Computed values

According to rev-vdW-DF2, an ordered monolayer of the carboxylic acid C5H10O2 (R-COOH → RCOO* + ½ H2, R = butyl) on bare Co(0001) surface (surface density 5.44 molecules per nm², 2 in each cell) (remark: not checked against measurements; uncertain by about 0.2 μB) has a change in the ferromagnetic slab's spin moment on coating of -0.1 μB per molecule.